[r2SCAN+rVV10] BaCu2SiSe3S (P1, No. 1): first-order pressure coefficient of the electronic gap = 4.7 meV/GPa, computed hydrostatic deformation potential of the gap (dE_g/dlnV) = -0.18 eV, computed V(∂E_g^dir/∂V) = -0.18 eV, bulk modulus (K) = 37.7 GPa
[r2SCAN] Y4Ti3GeO14 (R-3m, No. 166): C11 = 353 GPa, C12 = 128 GPa, C13 = 132 GPa, C33 = 374 GPa, C44 = 116 GPa, C14 = -7.6 GPa